With HSE06, we obtain for In on Ge's site next to N on Ge's site in diamond-cubic Ge [Fd-3m] (at the measured lattice, charge -1, spin 1/2, about C3v symmetry, nucleus: Ge with 4 Ge at 2.44 to 2.50 Å, 2.5 Å from the atom with the most spin, mean of 6 alike) (remark: the cell is far too small for this state; sensitive to the k-mesh; rough, as it's sensitive to the k-mesh; the isotropic part lacks core polarization) a ⁷³Ge isotropic HF parameter a of -14.8 MHz and a b(⁷³Ge) (hyperfine tensor with A∥ = a + 2b) of -0.69 MHz. Calculations on Zn_Ge in rutile germanium oxide (charge -1, spin 1/2, about D2h symmetry, nucleus: Ge with 6 O at 1.87 to 1.92 Å, 3.42 Å from the atom with the most spin, mean of 4 alike) with PBEsol on HSE06 geometries (remark: not a gapped ground state in this method; the isotropic part lacks core polarization) yield a ⁷³Ge isotropic HF parameter a of 1.56 MHz and a b(⁷³Ge) (hyperfine tensor with A∥ = a + 2b) of -0.15 MHz.